PBEsol gives intermetallic Ti2CoGa3 [P6_3/mmc, hexagonal] an average volume per atom of 14.1 Å³/atom. MACE-MPA-0+D3(BJ) (machine-learned potential) gives In3Ga3P2As4 [C222, orthorhombic] an average volume per atom of 24.8 Å³/atom.